* interstitial O atom in the vicinity of the a-HfO<sub>2</sub>/a-InGaZn<sub>4</sub>O<sub>7</sub> interface, 0.3 Å into the amorphous HfO2 from interface 2, bonded to 1 O at charge +2, bonded to 1 Hf + 1 In + 1 Zn at charge -2, Fermi level at the VBM of amorphous InGaZn4O7, against O2 molecules: HISS (remark: one site in one model; includes a wider rearrangement of the stack; not converged with the cell's size; not checked against measurements) formation energy for a defect charge of -1 3.67 eV, formation energy for a defect charge of -2 5.85 eV
* wurtzite GaN (P63mc), Cd on Ga's site next to Cd on Ga's site, charge -1, spin 1/2, about Cs symmetry, nucleus: Ga with 4 N at 1.90 to 1.96 Å, 3.09 Å from the atom with the most spin: PBEsol on HSE06 geometries e²qQ/h for ⁶⁹Ga -9.71 MHz, Voronoi spin population of the atom -0.002 electrons